B3LYP-D4/C-PCM run on first transition state in the aqueous oxidation of the Si-Si bond of SiH-Si under the dimer of a nine-atom cage cut from Si(100) and capped with H (a cluster model of silicon) by H2O2, 3 further explicit waters, etchant at 1 mol/L, multistep oxidation; at this point: Si-O forms and 2 H transfers finished: Si-Si distance (bond to the leaving group) = 2.373 Å, magnitude of the imaginary frequency = 451 cm-1
B3LYP-D4/C-PCM run on the first intermediate in the aqueous cleavage of the Si-Si bond of SiH2(OH)-Si(SiH3)3 (a cluster model of silicon) by OH⁻, 3 further explicit waters, etchant at 1 mol/L, associative path; at this point: adduct finished: Si-Si distance (bond to the leaving group) = 2.569 Å